Calculated properties

r2SCAN+rVV10 run on a shorted capacitor of wurtzite Al0.67Sc0.33N (0001) between W(110) electrodes, 8 cation planes thick, ordered alloy with zigzag chains of the rarer cation, bcc W strained to fit the film, abrupt single-domain model, with 1 N added for each outermost cation at its top interface, polarized toward the top interface, at the interface that the polarization points away from (remark: not checked against measurements) finished: number of contacts per unit area between film N and electrode W atoms = 18.1 per nm², d_min(N_film–W_electrode) = 2.05 Å, average N(film)–W(electrode) contact distance = 2.31 Å, number of contacts per unit area between film Al and electrode W atoms = 18.1 per nm², d_min(Al_film–W_electrode) = 2.68 Å, average Al(film)–W(electrode) contact distance = 3.05 Å